First-principles data

Calculations on a Ga atom (with a share of the trapped electrons; neighbours O at 1.88, 1.91 and 1.93 Å; nearest metal Ga at 2.70 Å; 3.1 Å from the defect) at interstitial H (charge -1; as a hydroxyl; nearest metals Zn at 2.6 Å, Zn at 2.7 Å, In at 2.7 Å, Ga at 3.1 Å and Ga at 3.3 Å) in amorphous-phase InGaZnO4 with HSE06 on r2SCAN geometries (remark: such values missed their lab check; a learned potential made the glass; metals trap two of the electrons, and in HSE06 such forms are almost never as stable as charge +1; includes a lasting rearrangement of the glass; the sign means little, as η is near 1) yield a ⁷¹Ga quadrupolar coupling constant C_Q of -23.0 MHz and an asymmetry parameter η of the electric field gradient tensor of 0.90.
Calculations on a Ga atom (neighbours O at 1.80, 1.86, 1.89, 1.90 and 2.17 Å; nearest metal Zn at 2.84 Å; 2.58 Å from the defect) at interstitial H (charge 0; as H on metal; nearest metals Zn at 1.8 Å, Ga at 2.6 Å, Ga at 2.7 Å, Ga at 2.9 Å and Zn at 3.1 Å) in amorphous indium gallium zinc oxide with an atomic ratio of In:Ga:Zn = 2:3:1 with LAK on r2SCAN geometries (remark: a learned potential made the glass; the isotropic part lacks core polarization; this form is never the stable one in HSE06) yield a ⁶⁹Ga isotropic hyperfine coupling constant of -30.7 MHz, a principal ⁶⁹Ga hyperfine coupling constant of smallest magnitude of -29.7 MHz, a principal value of A(⁶⁹Ga) with the second-largest magnitude of -31.2 MHz and a gallium-69 principal hyperfine parameter A of largest magnitude of -31.4 MHz.
With ωB97X-D3(BJ), we obtain for the product complex for the gas-phase ligand-exchange reaction Ga(CH3)3 + Al(CH3)2Cl → Ga(CH3)2Cl + Al(CH3)3 (spin multiplicity 1) a Ga–C distance (bond broken in the reaction) of 2.16 Å, a Ga-C Mayer bond order (bond broken by the reaction) of 0.58, an Al–Cl distance (bond broken in the reaction) of 2.27 Å, an Al-Cl Mayer bond order (bond broken by the reaction) of 0.69, a d(Ga–Cl) for the bond formed by the reaction of 2.40 Å and a Mayer bond order (MBO) of the Ga–Cl bond created during the reaction of 0.46.
Calculations on Ga on Zr's site next to a vacancy of O in monoclinic ZrO2 (P21/c) (charge -1, on the O site with 3 Zr at 2.05 to 2.16 Å, atom: Zr with 6 O at 2.00 to 2.26 Å, 2.2 Å from the defect) with r2SCAN ΔSCF (remark: such values missed their lab check, which had only other elements) yield a Zr 3d core-level shift relative to the perfect crystal of -0.45 eV, a Zr 3d initial-state CLS vs. defect-free bulk of -0.24 eV and a core-hole screening component of the zirconium 3d XPS chemical shift vs. the defect-free crystal of -0.21 eV.
Calculations on dissociation of adsorbed Si2 into 2 adsorbed Si atoms on Al/Ni-terminated NiAl(110) with rev-vdW-DF2 (remark: the saddle has no imaginary mode on a rigid slab) yield a Si–Si distance at the transition state (breaking bond) of 3.17 Å, a net adsorbate charge at the transition state from Bader analysis of -0.19 e and a zero-point energy correction to the forward activation energy of -0.01 eV.
Calculations on a single gas-phase pair of neutral Li and K atoms (lowest unrestricted SCF solution located) with scalar-relativistic r2SCAN yield a mean-square total spin ⟨S²⟩ at a distance of 0.05 Å of 6.00, a mean-square total spin ⟨S²⟩ at a distance of 0.07 Å of 6.00, a mean-square total spin ⟨S²⟩ at a distance of 0.1 Å of 6.00, a mean-square total spin ⟨S²⟩ at a distance of 0.125 Å of 6.00, a mean-square total spin ⟨S²⟩ at a distance of 0.15 Å of 2.01 and a mean-square total spin ⟨S²⟩ at a distance of 0.2 Å of 2.00.
With r2SCAN, we obtain for a Ga atom (bonded to 4 O; 2.54 Å from the defect) at an O vacancy (charge +2; the missing O was bonded to 2 In and 1 Ga; nearest metals In at 2.2 Å, Ga at 2.5 Å, Zn at 3.2 Å, Zn at 3.3 Å and In at 3.3 Å) in amorphous indium gallium zinc oxide with an atomic ratio of In:Ga:Zn = 5:1:6 (remark: such values missed their lab check; a learned potential made the glass; includes a lasting rearrangement of the glass) a ⁷¹Ga quadrupolar coupling constant C_Q of 25.1 MHz and an asymmetry parameter η of the electric field gradient tensor of 0.65.
Calculations on the gas-phase dissociation AlH2(NEtMe) → AlH(NEtMe) + H with B2GP-PLYP-D3(BJ)//ωB97X-D3(BJ) (remark: not checked against measurements) yield a bond dissociation energy at 0 K of 3.58 eV.